DFT-LDA gives MoCr2C [#63] a calculated band gap of 0.00 eV.